DFT results

According to r2SCAN+rVV10, a C atom (in C3H8O3V; bonded to H, O and 2 C) of the adsorbed product of the step O-VO(OiPr)2* + H2O → O-VO(OH)(OiPr)* + iPrOH (earlier: VO(OiPr)3 binds at O-H and loses OiPr as iPrOH) on α-cristobalite SiO2(101) with 4.9 single silanols per nm² (coverage 0.61 per nm²) (remark: the product may have lower forms) has a bond length C-H of 1.10 Å, a bond length C-O of 1.45 Å, a shortest bond length C-C of 1.51 Å, a longest bond length C-C of 1.52 Å and a height above the adsorbate-free surface's top heavy atom of 2.6 Å.

At the r2SCAN+rVV10 level, a C atom (bonded to H and 2 C, and to Si of the surface) of intact adsorbed HfCp(NMe2)3 on clean (0001) surface of β-Si$_{3}$N$_{4}$ (coverage 0.67 × 10¹⁴ cm⁻²) (remark: the surface is metastable, as it has a lower form; partly dissociated, with a bond stretched by over 18%; at best metastable, as a reacted form is lower) shows a bond length C-H of 1.10 Å, a bond length C-C of 1.48 Å, a bond length C-Si (to the surface) of 1.92 Å and a height above the adsorbate-free surface's top heavy atom of 1.3 Å.